Simulation summary

Formula & Case & Functional & ZPE correction to E$_{a}$ [eV] & ZPE(separated products) − ZPE(initial state) [eV] \\
\hline
hydrogen-covered silicon (001)-2×1 surface with its in-plane lattice parameter changed by −3.0% & reaction H* + H* → H2(g) (recombinative desorption; both atoms leave one Si atom) with both atoms from the first of two neighbouring top atoms that aren't dimerised (SiH-H and SiH-H), 2.22 nm² surface cell & r²SCAN+rVV10 & -0.11 & -0.16 \\